First-principles data

compound	space group	case	method	remark	result
PH3/Si(111):OH, with each top-layer Si bonded to a single OH	-	molecular adsorption, coverage 0.87 nm⁻²	HSE06-D3//r2SCAN+rVV10	not checked against measurements; an idealized termination	E_slab+ads − E_slab − E_ads,free -0.35 eV
amorphous In-Ga oxide (In:Ga = 1:2)	-	O atom (bonded to 1 In and 2 Ga; 3.80 Å from the defect) at an O vacancy (charge 0; the missing O was bonded to 2 In and 1 Ga; nearest metals Ga at 1.6 Å, In at 1.7 Å, In at 2.7 Å, In at 2.9 Å and Ga at 3.4 Å)	DFT-r2SCAN	not checked against measurements; a learned potential made the glass; with the core hole its sign may differ	initial-state O 1s binding energy relative to the average for oxygen in the defect-free film -0.26 eV; initial-state O 1s core-level shift (CLS) from the same atom's binding energy in the pristine structure -0.21 eV
amorphous Ga-Zn-O with Ga:Zn = 1:2	-	Zn atom (bonded to 4 O; 3.37 Å from the defect) at an O vacancy (charge 0; the missing O was bonded to 1 Ga and 2 Zn; nearest metals Zn at 1.3 Å, Ga at 1.6 Å, Zn at 2.2 Å, Zn at 3.4 Å and Ga at 3.4 Å)	HSE06 on r2SCAN geometries	such values missed their lab check; a learned potential made the glass	⁶⁷Zn quadrupolar coupling constant C_Q -14.3 MHz
rutile TiO2	P42/mnm	Os on Ti's site, charge -1, spin 1/2, about C2h symmetry, nucleus: Ti with 6 O at 1.93 to 2.03 Å, 3.58 Å from the atom with the most spin, mean of 4 alike	DFT-HSE06	-	Voronoi atomic spin population ρ 0.011 electrons; atomic d spin population ρ_d (PAW sphere) 0.011 electrons
free-standing (001) slab of antipolar orthorhombic (Pbca) Hf0.5Zr0.5O2 with 6 cation layers	-	indexed on a 10.0 × 5.2 × 5.1 Å cell, Hf and Zr in alternate planes, bare, doped with 1 Ge for Hf per 53 Å² cell, dopants in the outermost cation layer	PBEsol on r2SCAN+rVV10 geometries	the same calculation in r2SCAN+rVV10 missed its lab check	Ge segregation energy from the middle of the slab, negative values favourable -1.227 eV per Ge
amorphous Ga-Zn oxide (Ga:Zn = 2:1)	-	O atom (bonded to 2 Ga and 1 Zn; 3.26 Å from the defect) at an O vacancy holding one H (charge -1; as H on metal; the missing O was bonded to 2 Ga and 1 Zn; nearest metals Ga at 1.8 Å, Ga at 1.9 Å, Ga at 3.1 Å, Ga at 3.1 Å and Zn at 3.3 Å)	DFT-r2SCAN	not checked against measurements; a learned potential made the glass; metals trap two of the electrons; without the cell's charged background, about 0.2 eV higher per unit of positive charge; with the core hole its sign may differ	initial-state O 1s binding energy relative to the average for oxygen in the defect-free film -0.12 eV; initial-state O 1s core-level shift (CLS) from the same atom's binding energy in the pristine structure 0.09 eV
boron-doped GaSb (F-43m) with a dopant concentration of 5.5×10²⁰ atoms/cm³ (3.12% of the gallium replaced)	-	periodic impurity array (q = 0), undoped r2SCAN+rVV10 latt. params., w/o SOC	LAK on r2SCAN geometries	the same calculation in HSE06 missed its lab check; other states lie between the host-like edges	theoretical doping-induced band gap change between the host-like band edges -0.079 eV
aqueous conversion of [Co(C2H7NO)2(H2O)2]³⁺ (octahedral, singlet, ligand bound by 2 alcohol OH and 2 amine N, protonated at coordinated alcohol O ×2) to [Co(C2H7NO)2(H2O)3]³⁺ (octahedral, quintet, ligand bound by 1 alcohol O, 1 alcohol OH and 1 amine N, protonated at amine N and coordinated alcohol O)	-	balanced by liquid water; ligand, in any protonation state: ethanolamine	ωB97M-V/SMD//B3LYP-D4 with no outer waters	not checked against measurements	ΔG° at 25 °C 59.2 kJ/mol
transfer of one chlorine atom from Al(CH3)2Cl* to the surface, leaving Al(CH3)2*, on IrAl(110) (Al/Ir-terminated, 2.9 preadsorbed PF3/nm²)	-	surface cell area 1.02 nm²	optB88-vdW//rev-vdW-DF2	the same calculation in rev-vdW-DF2 missed its lab check on clean surfaces' barriers; no saddle was found on the path; the clean surface's value is doubtful	change in peak energy of the proposed reaction pathway from the clean surface, both referenced to the gas phase 0.03 eV
ordered Mg0.25Zn0.75Se	P-43m, #215	substitutional Au impurity at the Zn site, atomically ordered alloy, each species in equilibrium with its pure elemental phase	DFT-HSE06	a lower state may be missing; not checked against measurements	midgap formation energy 2.40 eV; energetically most favorable charge state, Fermi level halfway between VBM and CBM -1 e; defect formation energy at the valence band maximum (q = +1) 2.69 eV; defect formation energy at the valence band maximum (q = 0) 2.83 eV; defect formation energy at the valence band maximum (q = -1) 3.72 eV
titanium diffusion along the Σ=5 (001) twist boundary of face-centred cubic Rh	-	-	RPBE	the same calculation in r2SCAN missed its lab check	relative energy of substitutional Ti, referenced to the most stable Ti state there 0.00 eV; energy of the Ti_Rh–V_Rh pair relative to the most stable Ti state there 1.14 eV
dissociation of adsorbed MoO2F2 into adsorbed MoOF2 and O on O-precovered Mo(110) (10.7 O atoms per nm²)	-	surface cell area 1.12 nm²	rev-vdW-DF2	the layer has a lower arrangement that the search missed; the barrier may be far too high, as the path may not begin at the reactant's lowest pose; the layer rearranges into a higher form than its reference, and a lower one may exist	breaking Mo-O bond distance at the TS 2.71 Å; TS imaginary mode frequency with a frozen slab (absolute value) 36 1/cm; transition-state net Bader charge of the adsorbate -1.60 e; change in forward activation energy on including zero-point energy -0.02 eV
fully H-covered Ge(111) (one terminal H per top Ge)	-	Mo atom (in ClMoO2; bonded to 2 O and Cl, and to Ge of the surface) of the adsorbed product of the step Ge-H* + MoO2Cl2 → Ge-MoO2Cl* + HCl, surface concentration Γ = 0.80 nm⁻²	r2SCAN on r2SCAN+rVV10 geometries	the product may have lower forms; less sure, as electrons probably drifted into a level that the hole pulls down	Bader charge of Mo with the core hole (hole charge included) 1.68 e; change in adsorbate Bader electron population from the ground state to the core-hole state (overestimates electron transfer) 0.82
aqueous species Hf(C6H4O2)2(OH)2²⁻	-	distorted octahedral, singlet, ligand bound by 4 phenolic O; ligand, in any protonation state: catecholate	ωB97M-V/SMD//B3LYP-D4 with no outer waters	-	q_IAO(Hf) 1.67 e; mean intrinsic atomic orbital charge per catecholate ligand -1.30 e; IAO group charge averaged over the hydroxide ligands -0.54 e; intrinsic atomic orbital (IAO) charge of the most positive hydrogen 0.386 e
amorphous Ga-Zn-O with Ga:Zn = 5:1	-	O atom (bonded to 3 Ga; 3.42 Å from the defect) at an O vacancy holding one H (charge -1; as H on metal; the missing O was bonded to 3 Ga and 1 Zn; nearest metals Ga at 1.6 Å, Ga at 1.7 Å, Ga at 2.3 Å, Zn at 2.6 Å and Ga at 3.4 Å)	LAK on r2SCAN geometries	such values missed their lab check; a learned potential made the glass; metals trap two of the electrons	electric quadrupole coupling constant C_Q of the O-17 nucleus 4.74 MHz
amorphous InGaZnO4 (cooled at 3 K/ps)	-	O atom (neighbours Ga at 1.85 Å (which has 4 O), Ga at 1.88 Å (3 O), In at 2.37 Å (6 O), In at 2.62 Å (6 O); 3.55 Å from the defect) at an O vacancy holding one H (charge 0; as H on metal; the missing O was bonded to 3 Ga; nearest metals Ga at 1.7 Å, Ga at 1.9 Å, Ga at 2.2 Å, Ga at 3.0 Å and Zn at 3.4 Å)	HSE06 on r2SCAN geometries	a learned potential made the glass; this form is never the stable one in HSE06	s-orbital spin population in the atom's PAW sphere 0.006 electrons; spin-up minus spin-down p occupancy of the atom's PAW sphere 0.057 electrons
α-cristobalite SiO2(101) with 4.9 Q³ silanols/nm²	-	surface O atom (bonded to H and Si, and to In of the adsorbate; donating an H bond to O; 0.1 Å below the adsorbate-free surface's top heavy atom) beside the adsorbed product of the step O-InMe2* + NH3 → O-InMe(NH2)* + CH4 (earlier: InMe3 binds at O-H and loses Me as CH4), surface concentration Γ = 0.61 nm⁻²	r2SCAN ΔSCF on r2SCAN+rVV10 geometries	its lab check passed, but had no case like this; the product may have lower forms	BE(O 1s) relative to E_vac of the surface prior to adsorption (single-line experimental calibration) 539.30 eV; O 1s relative binding energy (substrate line set to zero) 1.32 eV; O 1s core-level shift excluding final-state screening, relative to the same line of the substrate 1.23 eV; O 1s core-level shift from the substrate line (final-state part only) 0.09 eV
shorted metal-ferroelectric-metal structure of Pca2_1 HfO2(111) with Ru(0001) as top and bottom electrodes	-	6 cation planes thick, hcp Ru strained to fit the film, abrupt single-domain model, polarization counted from cubic fluorite, with 1/2 H added for each outermost cation at its top interface, polarized toward the top interface	TASK on r2SCAN+rVV10 geometries	not checked against measurements	ΔΦ_Bn (top interface, vs. stoichiometric interface) -0.09 eV
β-Si3N4(0001) with surface densities of 6.0 nm⁻² for NH2 and 6.0 nm⁻² for NH	-	band of the antisymmetric Si-N stretch of NH bonded to two Si (one mode per cell) at the reacting site after the step N-H* + Si(nPr)(OMe)3 → N-Si(nPr)(OMe)2* + MeOH, cell area 1.5 nm²	rev-vdW-DF2	not checked against measurements; the product may have lower forms	per-cell infrared absorption intensity for light polarized normal to the surface 91 km/mol
Si-Ge bond oxidation in an aqueous medium with H2O2 as the oxidizing agent (SiGe represented by a SiF3-Ge(GeH3)3 cluster)	-	stepwise oxidative pathway, 1 M etchant, 3 added explicit waters	ωB97M-V/C-PCM//B3LYP-D4	this method missed its lab check; ωB97M-V's barriers for Ge and SiGe are far above those from measured etch rates	overall free-energy barrier ΔG‡ (25 °C, largest climb from the reactants or any earlier minimum) 73.3 kJ/mol; log10 of the reaction rate per bond in 1/s from the Eyring equation at 25 °C with 1 M etchant -0.1
single W adatom on uncoated NiAl(110)	-	-	transition-state theory on r2SCAN+rVV10	this method missed its lab check on barriers	single-path hopping rate in the most favourable direction at 25 °C 2.9e-05 s⁻¹; single-path hopping rate in the most favourable direction at 100 °C 0.082 s⁻¹; single-path hopping rate in the most favourable direction at 250 °C 710 s⁻¹; single-path hopping rate in the most favourable direction at 400 °C 110000 s⁻¹
hydroxylated α-Al2O3(0001) with 15.3 bridging OH per nm²	-	reaction O-H* + O-Ga(OH)2* → (O)2Ga(OH)* + H2O (condensation; following O-H* + GaMe3 → O-GaMe2* + CH4 and then O-GaMe2* + H2O → O-GaMe(OH)* + CH4 and then O-GaMe(OH)* + H2O → O-Ga(OH)2* + CH4; the grafted Ga is bonded to one O and one OH of the surface), 1.37 nm² supercell	HSE06-D3(BJ)//r2SCAN+rVV10	-	slab LUMO energy relative to vacuum after the reaction step (any gaseous product removed) -1.04 eV
reaction Ru(acac)2(CO)2* → Ru(acac)2(CO)* + CO* on Ru(0001) precovered with 12.6 Si per nm²	-	1.59 nm² cell, acac: acetylacetonate	harmonic transition-state theory on rev-vdW-DF2	this method missed its lab check on clean surfaces' barriers; the surface itself rearranges; an adsorbed state may be short-lived; the layer has a lower arrangement that the search missed; the search may have missed a lower arrangement of the layer; DFT didn't follow the whole path; may be too fast, as any rise to the separated fragments isn't counted	log10(k_f/s⁻¹) at 200 °C 1.1; log10(k_f/s⁻¹) at 300 °C 3.0; log10(k_f/s⁻¹) at 400 °C 4.3
amorphous Ga2O3	-	O atom (bonded to 3 Ga; 3.24 Å from the defect) at an O vacancy holding two H (charge 0; as two H on metals; the missing O was bonded to 3 Ga; nearest metals Ga at 1.9 Å, Ga at 2.2 Å, Ga at 2.6 Å, Ga at 2.7 Å and Ga at 2.9 Å)	LAK on r2SCAN geometries	such values missed their lab check; a learned potential made the glass	electric quadrupole coupling constant C_Q of the O-17 nucleus 5.52 MHz
Si DB with Si_2O backbonding near the Al2O3/Si(001) interface	-	0.6 Å into the Si from interface 2, the lower (001) face of Si against Al2O3, total charge 0, reaction: Si• + H2 → Si-H + H	LC-ωPBE	one path at one site in one model; the same calculation in HSE06 missed its lab check	ΔE(∞), reactants and products each at infinite separation 0.91 eV
wurtzite zinc(II) oxide	-	pair made of a substitutional Sn impurity at the Zn site and a substitutional Mg impurity at the Zn site, charge +1, spin 1/2, about Cs symmetry, nucleus: Mg with 4 O at 1.94 to 2.02 Å, part of the defect, 3.3 Å from the atom with the most spin	PBEsol on HSE06 geometries	probably depends on the cell's size	²⁵Mg quadrupolar coupling constant C_Q 7.54 MHz; Voronoi atomic spin population ρ 0.005 electrons
Al(CH3CH(CH2)CH3)Cl2 adsorbed at the (10-11) face of Ni2Al3 with Al termination	-	-	rev-vdW-DF2	this method missed its lab check	chemisorption or physisorption energy (negative if bound) -2.50 eV; E_f (vs. Al(s), CH4(g), HCl(g), H2(g)) -2.12 eV
C (carbon)	Fd-3m, #227	F in an interstitial position, defect charge -1, concentration 1e20 cm⁻³, carrier-phonon scattering not included	HSE06 (partly with r2SCAN force constants) + T-matrix and Boltzmann transport	the same calculation in r2SCAN missed its lab check on dopants that give free carriers; may not be converged in the phonon mesh; from a small supercell, whose images affect the defect strongly; rough, as an atom is too loosely held to be harmonic	lattice thermal conductivity reduction at 300 K 61 %; Δ(1/κ) at 300 K 0.61 m K/kW
Zn2SnO4 (P4122) with 6.25% of the Sn atoms replaced by Ce (7.7×10²⁰ cm⁻³)	-	periodic dopants in charge state q = 0, undoped lattice parameters from r2SCAN, w/o SOC	DFT-r2SCAN	not checked against measurements	mean energy of the second-lowest Ce f level in the conduction band (above the valence band edge) 2.74 eV; bottom of the second-lowest Ce f level in the conduction band (above the valence band edge) 2.53 eV; top of the second-lowest Ce f level in the conduction band (above the valence band edge) 3.03 eV; filling of the second-lowest Ce f level in the conduction band 0.0 %; share on Ce of the second-lowest Ce f level in the conduction band 92 %
dissociation of adsorbed SiHF3 into adsorbed SiHF2 and adsorbed F on the Si-terminated (021) surface of ZrSi2 (c < a < b setting)	-	-	rev-vdW-DF2	DFT didn't follow the whole path	breaking Si-F bond distance at the TS 2.08 Å; TS imaginary mode frequency with a frozen slab (absolute value) 157 1/cm; transition-state net Bader charge of the adsorbate -0.86 e; change in forward activation energy on including zero-point energy -0.06 eV
4H-silicon carbide	P6_3mc, #186	substitutional Na impurity at the C site, 4H, h-site C, charge +2, 1 unpaired electron, Na relaxed away from the site like an interstitial beside a vacancy, defect density 1e20 cm⁻³, without scattering by free carriers	HSE06 (partly with r2SCAN force constants) + T-matrix and Boltzmann transport	the same calculation in r2SCAN missed its lab check on dopants that give free carriers; the defect's scattering is probably a little low; leaves out scattering by the defect's spin or reorientation; from a small supercell, whose images affect the defect strongly; rough, as a distortion around the defect is nearly unstable	average phonon-defect scattering rate at 2 THz due to force-constant changes only 3.2 ns⁻¹; average phonon-defect scattering rate at 3 THz due to force-constant changes only 350 ns⁻¹; average phonon-defect scattering rate at 4 THz due to force-constant changes only 49 ns⁻¹; average phonon-defect scattering rate at 6 THz due to force-constant changes only 130 ns⁻¹; average phonon-defect scattering rate at 8 THz due to force-constant changes only 130 ns⁻¹; average phonon-defect scattering rate at 12 THz due to force-constant changes only 140 ns⁻¹
the Ti adatom on Si-terminated C54 TiSi2(011)	-	top atoms shifted to the lowest form found in the cut's own cell, with a the shortest axis and c the longest	DFT-r2SCAN	this method missed its lab check on pure metals' adatoms; its lowest form is Si vacancy plus Si adatom plus Ti adatom; a lower path may exist; a lower form of the defect may exist; uses lower magnetic states in which it wasn't relaxed; this form of the face wouldn't be stable in equilibrium	migration barrier along [-100] 1.57 eV; height of the saddle point above the unreconstructed defect for motion along [-100] 1.29 eV; E_m (⊥ [-100]) 1.61 eV; energy barrier for migration transverse to [-100] from the lowest metastable minimum on the path 1.33 eV